a free-standing (100) film of 6 cation layers cut from polar orthorhombic (Pca21) HfO2, polar axis c, with 1 × (O replaced by NH) on each face per 25 Å² cell; one-shot HSE06 on r²SCAN+rVV10 orbitals and geometries (remark: not checked against measurements; sensitive to the arrangement of H; the k-mesh can miss a band edge); electron affinity (from the bulk band edge, mean of both faces): 1.44 eV
substrate-free ZrO2 film 8 cation layers thick, cut parallel to the (001) plane of the monoclinic P21/c crystal, each surface carrying 2 added H2O per 27 Å²; r²SCAN+rVV10 (remark: not checked against measurements; sensitive to the arrangement of H; the k-mesh can miss a band edge); electron affinity (from the bulk band edge, mean of both faces): 2.25 eV